Computed values

According to PET-OMat-S (machine-learned potential), hexagonal Sr-Pd-Al compound Sr2PdAl3 (P-6m2, hexagonal) has a shear modulus (Hill average) of 20.26 GPa, a Young's modulus (Hill average) of 52.12 GPa, an elastic constant C11 of 87.61 GPa, an elastic constant C12 of 41.33 GPa, an elastic constant C13 of 30.05 GPa and an elastic constant C33 of 36.16 GPa.
According to HSE06, Ba2AuO2Cl (R-3m) has a theoretical band gap of 3.6 eV.